| Formula | Case | Theory | Remark | Result |
|---|---|---|---|---|
| gas-phase ligand-exchange reaction MoO2F2 + Si2H6 → MoH(O)2F + SiH3SiH2F | - | transition-state theory with Eckart tunneling on ωB97M-V//ωB97X-D3(BJ) | not checked against measurements | high-pressure-limit log₁₀(reaction efficiency per collision) at 100 °C -14.5; high-pressure-limit log₁₀(reaction efficiency per collision) at 200 °C -12.5; high-pressure-limit log₁₀(reaction efficiency per collision) at 300 °C -11.2; high-pressure-limit log₁₀(reaction efficiency per collision) at 400 °C -10.2 |
| non-crystalline TiO2 with 4.1 surface OH groups per square nanometer | reaction [C2H5O]* + HfCl4 → Cl* + [C2H5O]HfCl3 at a full inhibitor layer of ethanol (bound by EtOH + OH* → C2H5O* + H2O; 4.1 per nm²), 1.46 nm² periodic slab, gas held at 10 Pa | transition-state theory on rev-vdW-DF2//r2SCAN+rVV10 | not checked against measurements; a higher saddle may lie on the way; no saddle was found; one patch of a glass that a learned potential made; the products lie above the transition state; with estimated vibrations | log10 of the reactive sticking coefficient at 250 °C 0.0 |
| clean W(110) | reaction AlCl3 → AlCl2* + Cl* at a full inhibitor layer of butanethiol (bound by BuSH → C4H9* + S* + ½ H2; 2.7 per nm²), less one molecule per cell,, 1.48 nm² periodic slab, gas held at 10 Pa | transition-state theory on rev-vdW-DF2//r2SCAN+rVV10 | not checked against measurements; an upper limit; with estimated vibrations | log10 of the reactive sticking coefficient at 250 °C 0.0 |
| the gas-phase oxidative addition Rh(C2H4)2(acac) + H2O → RhH(C2H4)2(acac)(OH) | acac: acetylacetonate | transition-state theory with Eckart tunneling on ωB97M-V//ωB97X-D3(BJ) | this method missed its lab check on rates; may be far slower at low pressure | high-pressure-limit log₁₀(reaction efficiency per collision) at 100 °C -26.2; high-pressure-limit log₁₀(reaction efficiency per collision) at 200 °C -21.7; high-pressure-limit log₁₀(reaction efficiency per collision) at 300 °C -18.6; high-pressure-limit log₁₀(reaction efficiency per collision) at 400 °C -16.4 |